Within PET-OMat-S (machine-learned potential), TaNbCSe$_2$ (Cm, no. 8) (remark: doubtful: it includes the strain energy of another functional's geometry) is found to have a Nb$_2$CSe$_2$–Ta$_2$CSe$_2$ mixing energy (R-3m endmembers as reference) of -5.568 meV/atom.